Calculated properties

| crystal | symmetry | case | theory | remark | result |
|---|---|---|---|---|---|
| Mo Σ7 (321)[-111] symmetric tilt GB (bcc) containing Ti | - | substitutional at a Mo site 2.9 Å from the GB plane, one solute per 0.93 nm² | DFT-r2SCAN | this method missed its lab check | segregation energy from a substitutional site in bulk Mo (negative if bound) 0.13 eV |
| α-Al2O3 | R-3c | C on O's site next to C on O's site, charge +2, atom: C with 1 C at 1.25 Å and 2 Al at 2.06 to 2.19 Å, part of the defect | r2SCAN ΔSCF | such values missed their lab check | initial-state part of the C 1s shift (relative to C on Al's site at charge +1) -4.97 eV |
| Ru(0001), with a full layer of H in fcc hollows | - | F atom (bonded to 3 Ru of the surface) of reacted XeF2 (split into Xe (with no bond to the surface), F (on Ru) and HF (with H from the slab, with no bond to the surface)), coverage 0.99 per nm² | RPBE ΔSCF on r2SCAN+rVV10 geometries | not checked against measurements; other products may be lower | core-level F 1s binding-energy shift (relative to F bonded to Xe in gaseous XeF2, after adding the adsorbate-free surface's work function) -3.47 eV |
| vacuum-separated Hf0.5Zr0.5O2 (-101) slab containing 16 cation layers and constructed from the monoclinic structure (space group P21/c) | - | alternating Hf and Zr planes, bare surfaces | r2SCAN+rVV10 | this method missed its lab check | change from the bulk in the spacing between cation layers 7 and 8 (counted from the surface, mean of both faces) 0.0 %; change from the bulk in the spacing between cation layers 8 and 9 (counted from the surface, mean of both faces) 0.1 % |
| an As dangling bond (backed by one Al, one Ga and one In) near the interface of Al2O3 on As-terminated In0.5Ga0.5As(001) | - | 1.0 Å into the In0.5Ga0.5As from interface 2, the lower As-terminated (001) face of In0.5Ga0.5As against Al2O3, total charge +1, reaction: As-H + H on an anion → bare As + H2 | HISS | one path at one site in one model; the bonds that change differ from those named; an end point may not be fully relaxed; more than one step, with one saddle converged; a lower spin state wasn't relaxed; not checked against measurements | reverse barrier 0.69 eV |
| rutile TiO2 with 2 Al for Ti and 1 O vacancy in 8 formula units | - | lowest arrangement found, (001) film at 0% biaxial strain, space group Cm, the ideal rutile cell's axes a ≤ b | DFT (LDA) | the same calculation in r2SCAN+rVV10 missed its lab check; r2SCAN+rVV10 missed a lab check of how strain shifts anatase's soft mode; undoped rutile TiO2 comes out much too soft | soft-mode frequency along a 271 cm-1; soft-mode frequency along b 271 cm-1; soft-mode frequency along c 126 cm-1; soft-mode share of the ionic permittivity along a 0.11; soft-mode share of the ionic permittivity along b 0.11; soft-mode share of the ionic permittivity along c 0.13 |
| Al–Ge co-doped polar o-phase HfO2 (Pca2_1) with Al on 12.5% and Ge on 6.25% of cation sites, compensated by vacancies on 3.12% of O sites | - | zero stress, single Hf26Al4Ge2O62 SQS, single domain, axis 1 ∥ long axis, axis 3 ∥ P (fluorite reference) | r2SCAN+rVV10 | not checked against measurements; the polar phase is strongly distorted; uncertain, as one strain is very soft | piezoelectric constant d33 -6.0 pm/V; piezoelectric constant d31 -6.8 pm/V; piezoelectric constant d32 -1.9 pm/V; piezoelectric constant d15 -79.0 pm/V; piezoelectric constant d24 -5.0 pm/V |
| aqueous reaction H2O + H6O9Si3 (SMILES O[Si]1(O)O[Si](O)(O)O[Si](O)(O)O1) → Si(OH)3(OSi(OH)2(OSi(OH)3)) | - | non-ionized species at 1 mol·L⁻¹ in pure water, solvent not modeled explicitly | DLPNO-CCSD(T)/CBS//B3LYP-D4 plus ωB97M-V/SMD solvation | checked against only a few measurements | Gibbs energy of reaction at 25 °C 23.6 kJ/mol |